Ag2TeBr6 [R-3], on the lattice of Ag2TeCl6 | HSE06+D3(BJ) | calculated minimum vertical band gap 2.710 eV
Li₂KSb [R3m] | DFT (r2SCAN) | calculated minimum vertical band gap 0.818 eV
TiGeSi₂O₈ [Immm] | hybrid DFT (HSE06) | calculated minimum vertical band gap 3.513 eV
TiS₂ [P6₃mc] | OFR2 | calculated minimum vertical band gap 0.525 eV
BiInSb2S6 [Cm] | HSE06+D3(BJ) | calculated minimum vertical band gap 1.550 eV
HfZrSi2O8 [I-4] | WC | calculated minimum vertical band gap 4.370 eV
LiLaSTe [P3m1] | hybrid DFT (HSE06) | calculated minimum vertical band gap 3.563 eV
Ca2LaNbO6 [R3], at 8 GPa | DFT-PBEsol | calculated minimum vertical band gap 3.920 eV
Ga2SiSe [I-42d], on the lattice of Ga2SiTe | r²SCAN+rVV10 | calculated minimum vertical band gap 0.814 eV
ordered In₀.₆Ga₀.₄P₀.₆As₀.₄ [Imm2], (001) plane strained biaxially by -1% | r²SCAN+D4 | calculated minimum vertical band gap 0.886 eV
Zn2SiO4-III [Pnma], +1% biaxial strain in the (010) plane, other dimensions held | hybrid DFT (HSE06) | calculated minimum vertical band gap 4.657 eV [observed: unstrained Zn2SiO4 (willemite, R-3): band gap = 5.4 eV]
In₂ScYN₄ [C2/m], (001) plane strained biaxially by +2.4% | hybrid DFT (HSE06) | calculated minimum vertical band gap 2.916 eV
GaAl₄P₃Se₃ [Pmm2] | GW (G₀W₀@HSE06) | calculated minimum vertical band gap 2.276 eV
SrMg2S3 [P-3m1], on the lattice of CaMg2S3 | DFT-PBEsol | calculated minimum vertical band gap 2.888 eV
ordered Hg₀.₂Zn₀.₈Se₀.₄Te₀.₆ [R3m], under uniaxial strain of +2.4% in the [11-20] direction | hybrid DFT (HSE06) | calculated minimum vertical band gap 0.595 eV
Ge₃Ga₃Sb₃SeS₂ [P31m], under uniaxial strain of +1% in the [11-20] direction | r²SCAN+D3(BJ) | calculated minimum vertical band gap 0.665 eV
BiMgKCl₆ [P312] | DFT-PBEsol | calculated minimum vertical band gap 4.018 eV
spinel ZnGa2O4 [Fd-3m], +3% uniaxial strain along [110] | B1WC | calculated minimum vertical band gap 4.075 eV
Li2HgSe [Fm-3m] | hybrid DFT (HSE06) | calculated minimum vertical band gap 0.189 eV
Cd₂MgS₃ [Immm], +1.5% shear, axes [010] and [001] | DD-r²SCANH | calculated minimum vertical band gap 1.965 eV
PdTlRbF₃Br [Pm], (001) plane strained biaxially by +2% | evGW0@r²SCAN | calculated minimum vertical band gap 4.734 eV
ordered AlAs₀.₂₅Sb₀.₇₅ [P-4m2], under uniaxial strain of -1% in the [100] direction | hybrid DFT (HSE06) | calculated minimum vertical band gap 1.511 eV
Sb₂SSeTe [P2₁/m], (010) plane strained biaxially by +2% | HSE06+D3(BJ) | calculated minimum vertical band gap 0.542 eV | total energy per atom referenced to zero strain 4.094 meV/atom | mean in-plane stress (negative in compression) 1.060 GPa
YFrS₂ [P6₃/mmc] | DFT (r2SCAN) | calculated minimum vertical band gap 3.049 eV